Computed values

- WS2 (2H, freestanding monolayer, 2% biaxial tension) with Ta in place of one W atom: rev-vdW-DF2 (remark: a lower bound, as the guest's own compounds aren't counted; not checked against measurements) formation energy at q = 0 under tungsten-rich conditions with body-centered cubic tantalum as the Ta source -0.71 eV, formation energy at q = 0 under sulfur-rich conditions with body-centered cubic tantalum as the Ta source -3.16 eV
- intralayer interstitial B in free-standing monolayer HfS2 (1T phase): r2SCAN+rVV10 (remark: depends on the cell's size; a carrier spreads over the cell; not checked against measurements) neutral formation energy referenced to α-B 3.23 eV
- zinc adatom on a free-standing trigonal-prismatic (2H) WSe2 monolayer: r2SCAN+rVV10 (remark: not checked against measurements) neutral-defect formation energy with μ_Zn from hcp Zn 1.50 eV
- interstitial atom of N sitting inside the free-standing InSe monolayer: r2SCAN+rVV10 (remark: not checked against measurements) E_f(q = 0), N2 gas reference 2.51 eV
- free-standing 2H-MoSe2 monolayer with Hf at the Se site: hybrid DFT (HSE06) (remark: a lower bound, as the guest's own compounds aren't counted; not checked against measurements) neutral defect formation energy under Mo-rich conditions, with μ_Hf referenced to hcp Hf 1.36 eV, neutral defect formation energy under Se-rich conditions, with μ_Hf referenced to hcp Hf 2.52 eV
- Lu on Mo's site in free-standing monolayer 2H-MoS2: hybrid DFT (HSE06) (remark: a lower bound, as the guest's own compounds aren't counted; not checked against measurements) neutral defect formation energy under Mo-rich conditions, with μ_Lu referenced to hcp Lu 1.24 eV, neutral defect formation energy under S-rich conditions, with μ_Lu referenced to hcp Lu -1.68 eV
- free-standing 2H-MoTe2 monolayer with Pb at the Te site: r2SCAN+rVV10 (remark: a lower bound, as the guest's own compounds aren't counted; not checked against measurements) defect formation energy in the neutral charge state, Mo-rich limit, bulk fcc Pb as the Pb reservoir 1.71 eV, defect formation energy in the neutral charge state, Te-rich limit, bulk fcc Pb as the Pb reservoir 2.04 eV
- intralayer interstitial H in free-standing monolayer PtS2 (1T phase): rev-vdW-DF2 (remark: the same atoms are lower as another defect; not checked against measurements) E_f(q = 0), H2 gas reference 2.71 eV